Calculated properties

| crystal | space group | system | method | lowest optical phonon at the zone centre (negative if imaginary) [cm⁻¹] |
|---|---|---|---|---|
| Cl2 Hg3 Se2 | I2₁3, cubic | - | r²SCAN | 21.32 |
| Au2Al2SeS3 | Cm | - | r²SCAN | 54.39 |
| ZrCuSiAs-type LaZnAsO | P4/nmm | - | SevenNet-0 (machine-learned potential) | 54.37 |
| Br1 Cs1 | P6₃/mmc, hexagonal | same cell size and shape as CsI | r²SCAN | 20.63 |
| Ga2 La1 Ni2 Sc1 | P3̄m1, trigonal | - | MACE-MPA-0 (machine-learned potential) | 64.02 |
| Ca1 Co2 Sb1 Si1 | I4mm, tetragonal | - | r²SCAN | 154.3 |
| Al2 Sr1 Te4 | P4/nbm, tetragonal | - | PET-OMAD-S (machine-learned potential) | 40.03 |
| Bi2 Ge1 Te4 | R3̄m, rhombohedral | [11̄00] axis strained by -3.6%, remaining dimensions unchanged | GFN1-xTB (tight binding) | -146.8 |